| Compound | Symmetry | Case | observed | Functional | Remark | Result |
|---|---|---|---|---|---|---|
| ZnNiIn4Al4F30 (1-10) | P-1 | - | - | r²SCAN+rVV10 | a learned potential puts a cut that couldn't be used 0.16 J/m² lower | ionisation energy I at the semilocal level 10.41 eV; EA (semi-local DFT) 8.54 eV |
| YScRh<sub>2</sub>Te<sub>2</sub> | P-4m2 | - | - | r²SCAN+rVV10 | - | modulus of rigidity 52 GPa; modulus of elasticity in tension 136 GPa |
| magnesium dichromate | R-3m | (01-12) slab, no spin | - | r²SCAN | - | E<sub>vac</sub> − E<sub>VBM</sub> 8.3 eV |
| Ni<sub>3</sub>Ge<sub>2</sub>Si | P2<sub>1</sub>/c | (100) slab | - | r²SCAN | - | energy of hydrogen adsorption with the regularized-restored SCAN (r²SCAN) functional -0.20 eV; energy of oxygen adsorption with the regularized-restored SCAN (r²SCAN) functional 0.60 eV; difference in adsorption energies (H minus O) at the r²SCAN level -0.80 eV |
| Na3Be2ZnP3 | P-62m | - | - | HSE | - | theoretical VBM–CBM gap 1.2 eV |
| BaLuHO<sub>2</sub> | Imma | - | - | r²SCAN+U ΔSCF, scaled to measurement | - | estimated E<sub>abs</sub> (Ce³⁺, lowest 4f→5d) 1.90 eV |
| NaLiSn<sub>2</sub>N<sub>2</sub> | Pmc2<sub>1</sub> | - | - | r²SCAN+rVV10 | - | theoretical VBM–CBM gap 1.4 eV |
| Sc6Hf2N7 | Fm-3m | - | - | r²SCAN | - | average volume per atom 12 Å³ per atom |
| ScHf<sub>4</sub>O<sub>9</sub>(OH) | Pca2<sub>1</sub> | - | - | r²SCAN | - | net spin moment 0.0 Bohr magnetons per atom |
| ZnTiMoO<sub>6</sub> | Pbcn | start: r²SCAN | - | GW (G0W0 from r²SCAN) | - | theoretical VBM–CBM gap 4.1 eV |
| aluminum nitride | P4/nmm | (001) slab | AlN (P63mc): ionisation energy 9.5 eV (air-exposed epitaxial film, unchanged after sputter and anneal, synchrotron ARUPS); AlN (phase not stated): electron affinity 1.9 eV (clean surface, approximate) | band alignment in G0W0 (on r²SCAN's bands) | - | E<sub>vac</sub> − E<sub>VBM</sub> at the G0W0 level 7.65 eV; depth of the G0W0 conduction band minimum below the vacuum level at the most stable surface 2.51 eV |
| dibismuth trimolybdenum dodecaoxide | Pbcn | - | Bi2Mo3O12 (P21/c): band gap 2.88 eV | HSE | - | theoretical minimum direct band gap 4.43 eV; theoretical fundamental gap including spin–orbit effects 3.59 eV |